Computed values

Within HSE06-D3(BJ)//r2SCAN+rVV10, the reaction Zr(OCH3)4* → Zr vacancy + Zr(OCH3)4(g) at a top Zr atom (originally bonded to 6 F) on β-ZrF4(-111) slab (simulation cell with a 1.80 nm² cross-section parallel to the surface) (remark: not checked against measurements; a state may be metastable) is found to have an energy to desorb the etch product of 2.96 eV.